Computed values

DFT-PBEsol predicts that Hf$_{0.5}$Zr$_{0.5}$O$_{2}$ (polar orthorhombic Pca2₁) doped with La on 6.25% of the cation sublattice and charge-balanced by vacancies on 1.56% of O sites ((001) film at -1% biaxial strain, one quasi-random Hf15Zr15La2O63 cell, lowest unconstrained path found for polarization reversal in 32 formula units) (remark: not checked against measurements) has a polarisation switching barrier of 36.1 meV per formula unit. DFT (r2SCAN) gives wurtzite-type AlN with gallium substituted on 66.7% of the cation sites (stress-free, one quasi-random Ga32Al16N48 cell, lowest unconstrained path found for polarization reversal in 48 formula units) (remark: not checked against measurements) a polarisation switching barrier of 107.4 meV per formula unit. DFT (r2SCAN) gives ZrO$_{2}$ (polar orthorhombic Pca2₁) doped with Mg on 3.12% of the cation sublattice and charge-balanced by vacancies on 1.56% of O sites ((111) film at +3% biaxial strain, one quasi-random Zr31MgO63 cell, lowest unconstrained path found for polarization reversal in 32 formula units) (remark: not checked against measurements; the polar phase is strongly distorted) a polarisation switching barrier of 10.2 meV per formula unit. r2SCAN+rVV10 gives HfO$_{2}$ (polar orthorhombic Pca2₁) doped with Mg on 3.12% of the cation sublattice and charge-balanced by vacancies on 1.56% of O sites ((111) film at -2% biaxial strain, one quasi-random Hf31MgO63 cell, uniform polarization reversal with oxygen crossing the cation planes, through Pbcm) (remark: not checked against measurements) a polarisation switching barrier of 147.1 meV per formula unit, an energy offset of the reversed-polarization state from the starting state, without dopant migration of 0.7 meV per formula unit, a switched charge density along c divided by two (P$_{s}$) of 65.5 μC/cm² and a spontaneous polarization P$_{s}$ perpendicular to the film plane of 39.1 μC/cm². DFT (r2SCAN) gives wurtzite-phase ZnO with an uncompensated oxygen vacancy concentration of 2.08% of O sites (stress-free, Zn48O47 cell, lowest unconstrained path found for polarization reversal in 48 formula units) (remark: not checked against measurements) a polarisation switching barrier of 58.9 meV per formula unit. DFT (LDA) gives o-HfO$_{2}$ (Pca2₁, polar) ((011) film at +1% biaxial strain, uniform polarization reversal with oxygen crossing the cation planes, through Pbcm) (remark: not checked against measurements) a polarisation switching barrier of 167.8 meV per formula unit and a switched charge density along c divided by two (P$_{s}$) of 68.3 μC/cm². DFT (r2SCAN) predicts that ZrO$_{2}$ (polar orthorhombic Pca2₁) doped with Ca on 3.12% of the cation sublattice and charge-balanced by vacancies on 1.56% of O sites ((001) film at -3% biaxial strain, one quasi-random Zr31CaO63 cell, lowest unconstrained path found for polarization reversal in 32 formula units) (remark: not checked against measurements; the path passes a structure below both polar states) has a polarisation switching barrier of 20.6 meV per formula unit. DFT (r2SCAN) predicts that Hf$_{0.5}$Zr$_{0.5}$O$_{2}$ (polar orthorhombic, Pca2_1) co-doped with La on 3.12% and Y on 3.12% of cation sites, with charge-compensating vacancies on 1.56% of the O sublattice (stress-free, one quasi-random Hf15Zr15LaYO63 cell, uniform polarization reversal through the tetragonal structure) (remark: not checked against measurements) has a polarisation switching barrier of 54.8 meV per formula unit, an energy offset of the reversed-polarization state from the starting state, without dopant migration of 28.6 meV per formula unit and a switched charge density along c divided by two (P$_{s}$) of 46.3 μC/cm². r2SCAN+rVV10 predicts that wurtzite-structure AlN containing 8.33 at.% magnesium and 4.17 at.% tantalum relative to total cations (stress-free, one quasi-random Al42Mg4Ta2N48 cell, lowest unconstrained path found for polarization reversal in 48 formula units) (remark: not checked against measurements) has a polarisation switching barrier of 83.4 meV per formula unit. DFT-PBEsol gives wurtzite-type Al$_{0.83}$Sc$_{0.17}$N with gallium substituted on 8.33% of the cation sites (stress-free, one quasi-random Al36Sc8Ga4N48 cell, uniform polarization reversal through the layered hexagonal structure) (remark: not checked against measurements) a polarisation switching barrier of 139.6 meV per formula unit and an energy offset of the reversed-polarization state from the starting state, without dopant migration of 1.3 meV per formula unit. HSE06 on r2SCAN+rVV10 geometries gives polar orthorhombic (Pca21) HfO2 with Al on 6.25% of the cation sites and Ta on 6.25% of the cation sites (stress-free, one quasi-random Hf28Al2Ta2O64 cell, uniform polarization reversal with oxygen crossing the cation planes, through Pbcm) (remark: not checked against measurements) a polarisation switching barrier of 188.5 meV per formula unit. r2SCAN+rVV10 gives Hf$_{0.5}$Zr$_{0.5}$O$_{2}$ (polar orthorhombic Pca2₁) doped with Er on 6.25% of the cation sublattice and charge-balanced by vacancies on 1.56% of O sites (stress-free, one quasi-random Hf15Zr15Er2O63 cell, uniform polarization reversal with the polar and spacer layers swapping roles) (remark: not checked against measurements) a polarisation switching barrier of 48.7 meV per formula unit, an energy offset of the reversed-polarization state from the starting state, without dopant migration of 15.7 meV per formula unit and a switched charge density along c divided by two (P$_{s}$) of 48.9 μC/cm².